compound & space group & method & result \\
\hline
YPaGe2O8 & I-4m2 & r2SCAN shifted to the HSE06 gap & index of refraction at 589 nm for light polarized perpendicular to the c-axis 1.93; refractive index n$_c$ at 589 nm 2.02 \\
CeYBr$_3$ & No. 12 & r2SCAN+rVV10 & electron effective mass m$_e$* at 13° to [101] 39 m0; electron effective mass m$_e$* along the b direction 47 m0 \\
Th2TaVN6 & P21/c & r2SCAN & thorium 6d occupation number per atom 1.5; occupied Th 6d band centre relative to the VBM -3.60 eV; thorium 5f occupation number per atom 0.7; occupied Th 5f band centre relative to the VBM -2.24 eV; tantalum 5d occupation number per atom 2.6; occupied Ta 5d band centre relative to the VBM -4.05 eV \\
Mg3Pt12Si & P4/mmm & r2SCAN & unscreened Drude plasma frequency ħω_p 4.53 eV; minimum unscreened plasma energy over polarizations 3.76 eV; energy of the lowest-lying plasmon 20.18 eV; solar-weighted absorptance of an optically thick sample 36 %; luminous transmittance T$_{lum}$ for a 10 nm thin film 14 %; bandwidth of hyperbolic dispersion 0.00 eV \\
ScAgIn$_2$ & No. 123 & r2SCAN & d$_{NN}$(Ag–In) 3.08 Å; d$_{NN}$(Sc–In) 3.08 Å \\
C$_4$H$_4$N$_6$S$_2$ & No. 15 & r2SCAN+rVV10 shifted to the HSE06 gap & optical absorption edge at 1 μm⁻¹ (direct transitions only) 4.77 eV; calculated offset of the absorption onset above the band gap 0.05 eV; optical absorption edge at 10 μm⁻¹ (direct transitions only) 4.99 eV; direct-transition absorption coefficient α(589 nm) 0.00 per μm; theoretical maximum power conversion efficiency of a 0.5 μm thick solar cell from direct absorption 0.0 % \\
C$_{12}$H$_{12}$I$_2$N$_2$Zn & No. 15 & r2SCAN+rVV10 & V/N 12.1 A^3/atom \\
Tl$_2$Cu$_3$NpF$_{12}$ & No. 166 & r2SCAN+U+rVV10 & magnetic moment on the neptunium atom 2.57 Bohr magnetons \\
Ba5Mn3O12F & P63/m & r2SCAN+U & V/N 17.5 A^3/atom \\
ZrAsTe & No. 71 & r2SCAN & average Bader volume of Zr 14.4 Å3; average Bader volume of As 25.5 Å3; average Bader volume of Te 32.4 Å3 \\
RaHfS$_3$ & No. 221 & HSE06 & calculated band gap 1.53 eV \\
Pt$_6$SnBi & No. 123 & r2SCAN & formation enthalpy -0.17 eV/atom \\
Co2NiGa8 & Cmmm & r2SCAN & density of states at the Fermi energy 0.48 per eV per atom \\
Y$_{10}$RuCd$_3$ & No. 194 & r2SCAN & density of states at the Fermi energy 0.70 per eV per atom \\
Fe$_3$Co & No. 129 & r2SCAN & small-sphere absorption in water over the 400–700 nm range 14 μm²/μm³; small-sphere absorption in water over the 700–1350 nm range 5.8 μm²/μm³ \\
Mn$_2$CrGeSe$_6$ & No. 146 & r2SCAN & volume scaling exponent of the magnetic moment 0.65; bulk modulus B 68.6 GPa \\